HSE06 hybrid DFT run on Pb4SSe2Te (R3m), at 3 GPa finished: volume = 28.3 Å³ per atom
r²SCAN-L run on NbMoAs2 (Imm2, No. 44) finished: volume = 17.0 Å³ per atom